Calculated properties

Task: estimate the r²SCAN+rVV10 result for R-3m RbNdS2(10-11) on I4/m Ga2Te5(101).
Answer: work of separation (WoS) 0.339 J/m2, d$_{min}$ (film–substrate) 2.31 Å and interface dipole Δ -1.34 eV

Task: estimate the r²SCAN+rVV10 with HSE06 band edges result for Pt(111) deposited on Nb$_{2}$O$_{5}$(111).
Answer: barrier height Φ$_{Bn}$ 1.22 eV

Q: What does r²SCAN+rVV10 give for bcc Na(100) deposited on cubic BaNbO$_{3}$(100)?
A: The work of separation (WoS) is 1.05 J/m2, the d$_{min}$ (film–substrate) is 2.54 Å and the contact potential is 0.138 eV.

Task: estimate the r²SCAN+rVV10 result for R-3m RbTbSe2(10-14) on R-3c Al2O3(0001).
Answer: work of separation (WoS) 1.16 J/m2, d$_{min}$ (film–substrate) 2.40 Å and interface dipole Δ -0.221 eV